First-principles data

Compound & Symmetry & Case & Method & Remark & Result \\
\hline
NaLi$_{3}$Se$_{2}$ & Cmme & - & PBEsol & doubtful & orientationally averaged effective hole mass (harmonic average) 2.095 m₀ \\
Li$_{2}$BiNbO$_{6}$ & Fm$\bar{3}$m & - & revTPSS & doubtful & orientationally averaged effective hole mass (harmonic average) 1.565 m₀ \\
Na$_{2}$TaNbS$_{6}$ & R3 & - & r2SCAN & - & orientationally averaged effective hole mass (harmonic average) 0.977 m₀ \\
MgCdZn$_{4}$O$_{6}$ & Cm & - & PBE & - & orientationally averaged effective hole mass (harmonic average) 0.498 m₀ \\
PbCaZrTiO6 & F-43m & - & PW91 & doubtful & orientationally averaged effective hole mass (harmonic average) 1.779 m₀ \\
GeSiO$_{4}$ & I$\bar{4}$m2 & lattice fixed to that of SnSiO$_{4}$ & mBJ & doubtful & orientationally averaged effective hole mass (harmonic average) 4.591 m₀ \\
InAlN$_{2}$ & Pna2$_{1}$ & uniaxial [010] strain of +1% & r2SCAN & - & orientationally averaged effective hole mass (harmonic average) 0.568 m₀; energy relative to the unstrained structure 0.847 meV/atom; stress along the uniaxial loading direction (positive for tension) 2.271 GPa \\
vacancy-ordered double perovskite Cs$_{2}$TeCl$_{6}$ & - & uniaxial [110] strain of -0.5% & LDA & doubtful & orientationally averaged effective hole mass (harmonic average) 1.582 m₀ \\
NaLiTa$_{2}$O$_{6}$ & R32 & - & PBEsol & - & orientationally averaged effective hole mass (harmonic average) 2.352 m₀ \\
Sn$_{2}$OF$_{2}$ & C2/m & -1% (001) biaxial strain & r2SCAN+rVV10 & doubtful: the k-points may have missed a band edge, or a crossing of bands & orientationally averaged effective hole mass (harmonic average) 0.686 m₀ \\
MgCd3S2Se2 & Amm2 & -1.2% biaxial strain in the (010) plane & revPBE+D3(BJ) & - & orientationally averaged effective hole mass (harmonic average) 0.330 m₀ \\
LaAlO$_{3}$ & Imma & under 4.5 GPa & PBE & doubtful & orientationally averaged effective hole mass (harmonic average) 1.562 m₀ \\
Pb2BiNbO6 & Amm2 & +2% uniaxial strain along [001], other dimensions held & PBE & doubtful & orientationally averaged effective hole mass (harmonic average) 0.795 m₀ \\
Ba2TiMnO6 & Fm-3m & - & PBEsol+U & not the ground state; doubtful & orientationally averaged effective hole mass (harmonic average) 1.113 m₀ \\
AlTaO$_{4}$ & C2/m & -2.25% [010] uniaxial strain, lateral dimensions fixed & r2SCAN & - & orientationally averaged effective hole mass (harmonic average) 2.592 m₀; energy relative to the unstrained structure 7.777 meV/atom; stress along the uniaxial loading direction (positive for tension) -9.156 GPa \\
Mg3SeTe2 & Imm2 & - & TPSS & - & orientationally averaged effective hole mass (harmonic average) 0.780 m₀ \\